Calculated properties

CaLaAl2Si2 (P-6m2) | isotropic Eliashberg theory in PBEsol | isotropic Eliashberg T_c 4.3 K
Pd4Tc2N (#156) | isotropic Eliashberg theory in PBEsol | isotropic Eliashberg T_c 0.4 K
PdSrH2 (#123) | isotropic Eliashberg theory in PBEsol | isotropic Eliashberg T_c 0.1 K
Cd3Pt (#139) | isotropic Eliashberg theory in PBEsol | isotropic Eliashberg T_c 0.0 K
AlPdZr6 (#200) | isotropic Eliashberg theory in PBEsol | isotropic Eliashberg T_c 4.8 K
TcTa (#221) | isotropic Eliashberg theory in PBEsol | isotropic Eliashberg T_c 0.0 K
PbAgLi2 (#216) | isotropic Eliashberg theory in PBEsol | isotropic Eliashberg T_c 0.3 K
SnTa2Se4 (R-3m) | isotropic Eliashberg theory in PBEsol | isotropic Eliashberg T_c 6.7 K
PbCuLi2 (#216) | isotropic Eliashberg theory in PBEsol | isotropic Eliashberg T_c 0.0 K
Au3Pd (#139) | isotropic Eliashberg theory in PBEsol | isotropic Eliashberg T_c 0.0 K
AlZnHf (#74) | isotropic Eliashberg theory in r²SCAN | isotropic Eliashberg T_c 0.0 K
AgLi2B (#164) | isotropic Eliashberg theory in r²SCAN | isotropic Eliashberg T_c 0.5 K
Be3K2As3 (#189) | isotropic Eliashberg theory in PBEsol | isotropic Eliashberg T_c 3.2 K
ThCr2Si2-type BaRu2As2 (I4/mmm) | isotropic Eliashberg theory in PBEsol | isotropic Eliashberg T_c 0.0 K
CuSrSi (#187) | isotropic Eliashberg theory in PBEsol | isotropic Eliashberg T_c 0.2 K
BaPtCd2 (Cmcm) | isotropic Eliashberg theory in PBEsol | isotropic Eliashberg T_c 0.2 K
NiAs-type SnAu | isotropic Eliashberg theory in PBEsol | isotropic Eliashberg T_c 0.4 K [experiment: superconducting temperature 1.25 K (B8_1)]
AlSc3O (#221) | isotropic Eliashberg theory in PBEsol | isotropic Eliashberg T_c 0.0 K
CuRhZr4 (#125) | isotropic Eliashberg theory in PBEsol | isotropic Eliashberg T_c 1.5 K
RhTi3H4 (#123) | isotropic Eliashberg theory in PBEsol | isotropic Eliashberg T_c 0.6 K
ScLaS2 (#166) | isotropic Eliashberg theory in PBEsol | isotropic Eliashberg T_c 0.1 K
LaCaSb (#139) | isotropic Eliashberg theory in PBEsol | isotropic Eliashberg T_c 0.0 K
beta-brass (ZnCu) | isotropic Eliashberg theory in PBEsol | isotropic Eliashberg T_c 0.0 K
OsO2 (#205) | isotropic Eliashberg theory in PBEsol | isotropic Eliashberg T_c 0.0 K
AlPtLi2 (#216) | isotropic Eliashberg theory in PBEsol | isotropic Eliashberg T_c 0.0 K
RhLi2Ge (#216) | isotropic Eliashberg theory in PBEsol | isotropic Eliashberg T_c 0.7 K
CsCl-type RhY | isotropic Eliashberg theory in PBEsol | isotropic Eliashberg T_c 0.0 K
Pb2MgH (#129) | isotropic Eliashberg theory in PBEsol | isotropic Eliashberg T_c 6.1 K
Ti4CaN5 (#166) | isotropic Eliashberg theory in r²SCAN | isotropic Eliashberg T_c 11.1 K
Ti2Ag (I4/mmm) | isotropic Eliashberg theory in PBEsol | isotropic Eliashberg T_c 0.0 K
MgGa2 (P63/mmc) | isotropic Eliashberg theory in PBEsol | isotropic Eliashberg T_c 0.9 K
YMg2 (Fd-3m) | isotropic Eliashberg theory in PBEsol | isotropic Eliashberg T_c 0.8 K